wurtzite AlN (space group P63mc), Mn on Al's site, charge +1, spin 3/2, about Cs symmetry, nucleus: Al with 4 N at 1.87 to 1.89 Å, 3.16 Å from the atom with the most spin, mean of 2 alike | HSE06 hybrid DFT | e²qQ/h of ²⁷Al -2.47 MHz | quadrupolar asymmetry parameter η$_Q$ 0.86 | spin-up minus spin-down electron count in the atom's Voronoi cell 0.013 electrons | l = 0 projected spin population in the atom's PAW sphere 0.002 electrons | PAW-sphere p spin population of the atom 0.004 electrons | d-orbital spin population in the atom's PAW sphere 0.003 electrons
α-Al$_2$O$_3$ (space group R$\bar{3}$c, #167), complex formed by carbon on the oxygen site and gallium on the aluminum site, charge +1, spin 1/2, about C1 symmetry, nucleus: Al with 5 O at 1.87 to 2.01 Å and 1 C at 1.94 Å, 1.94 Å from the atom with the most spin | DD-PBE0 on HSE06 geometries (remark: this charge is never the stable one) | e²qQ/h of ²⁷Al -12.6 MHz | spin-up minus spin-down electron count in the atom's Voronoi cell 0.000 electrons